Simulation summary

ordered Ba0.25Ca0.75S (Cmmm)
functional: MS-PBEl
heat of formation: -2.2 eV per atom

Ga4Se4TeS (C2/m)
functional: rev-vdW-DF2
heat of formation: -0.4 eV per atom